Calculated properties

a thermal average over PBEsol's bands (fitted to HSE06's, with spin-orbit coupling) predicts that Li2Ga2TeSe3 (C2, No. 5) has a conductivity effective mass of holes from the HSE06 band structure of 0.631 m0.
a thermal average over PBEsol's bands (fitted to HSE06's, with spin-orbit coupling) predicts that W2B2Se5S (P3m1, No. 156) (carriers: holes) has a conductivity effective mass of holes from the HSE06 band structure of 0.589 m0.
a thermal average over PBEsol's bands (fitted to HSE06's) gives LiRaH3 (Pm-3m, No. 221) (carriers: holes) a conductivity effective mass of holes from the HSE06 band structure of 0.471 m0.
a thermal average over PBEsol's bands (fitted to HSE06's, with spin-orbit coupling) gives LaHSe (P6_3/mmc, No. 194) a conductivity effective mass of holes from the HSE06 band structure of 0.594 m0.